Calculated properties

Crystal & Space group & Theory & Atomic volume [A^3/atom] \\
\hline
SrNbAsS6 & P312 & LDA & 23 \\